DFT results

Compound  Space group  Functional  Surface energy per unit area [J/m2]
Sc2GeSe(10-14) surface  R-3m  r2SCAN+rVV10  0.9
TiMnPt2(1 0 0) surface  P4/mmm  r2SCAN meta-GGA  2.1